Simulation summary

Within DFT (r2SCAN), CaMg4Zn in Pmma is found to have a mean specific surface energy of the Wulff polyhedron of 0.77 J/m^2, a largest {hkl} Wulff area fraction of 40 %, an ECS flatness of 1.04, a crystal elongation from the Wulff construction of 1.04, a sphericity of the equilibrium crystal shape of 0.95 and a formation energy ΔE_f for a 5 nm crystallite of 0.041 eV atom⁻¹.

Fe5AlSi4 in P4/mmm was studied in G0W0@r2SCAN, where its inelastic lifetime τ of 2 eV electrons in the G0W0 approximation equals 8.5 fs, its electron inelastic mean free path λ at 2 eV in the G0W0 approximation equals 4.2 nm, its electron inelastic mean free path λ at 5 eV in the G0W0 approximation equals 1.83 nm, its inelastic lifetime τ of 2 eV holes in the G0W0 approximation equals 5.9 fs and its hole λ_inel (2 eV, G₀W₀) equals 0.9 nm.

BaGd2Se4 in Pnma was studied in DFT (r2SCAN), where its G equals 27 GPa and its elastic modulus (E) equals 70 GPa.

Sr2Sn in Pnma (plane: (1 0 0), donors: 5, acceptors: 5, bias: 0.3, permittivity: 101.0) was studied in HSE06 with spin-orbit coupling, on the junction's k-mesh, where its calculated SOC-included band gap of the junction's host crystal equals 0.57 eV.